First-principles data

| formula | symmetry | system | method | remark | ΔEf [eV atom⁻¹] |
|---|---|---|---|---|---|
| Zn3Ru6V2Nb | Immm | - | r2SCAN | - | -0.3 |
| SrAsP2 | Cm | - | MACE-MPA-0 (machine-learned potential) | - | -0.6 |
| ZrS2I2 | C2/m | - | rVV10 | - | -1.2 |
| ordered Si0.5Ge0.4Sn0.1 | C2 | - | PBEsol | - | 0.0 |
| ZnCd5S4TeSe | Pm | - | PBEsol | - | -0.6 |
| BaPt2GeBi | P2_1/m | - | r²SCAN+SOC | doubtful: it includes the strain energy of another functional's geometry | -0.7 |
| CdPb2SnTe4 | P2/m | - | PET-OMAD-S (machine-learned potential) | - | -0.3 |
| CoNi4Cu3 | P3m1 | - | SevenNet-0 (machine-learned potential) | - | 0.0 |
| WTaSi | Ima2 | - | r²SCAN+rVV10 | doubtful: it includes the strain energy of another functional's geometry | -0.4 |
| Al8PtCu3Ti4 | I4/mmm | - | PBEsol | - | -0.4 |
| TiCu2Li2S4 | I-42m | - | PBEsol | - | -1.0 |
| Al4Mo | I4/m | - | TM | doubtful: it includes the strain energy of another functional's geometry | -0.2 |
| PbHgSr | P6_3mc | - | PET-OMat-S (machine-learned potential) | - | -0.5 |
| In3Ag7 | C2/m | - | PET-OMat-S (machine-learned potential) | - | 0.0 |
| SnSSe | C2/m | 2D slab, 1 layer | SevenNet-l3i5+D3(BJ) (machine-learned potential) | - | -0.4 |
| AgPd2Sb | Fm-3m | - | HSE06 | doubtful: it includes the strain energy of another functional's geometry | -0.5 |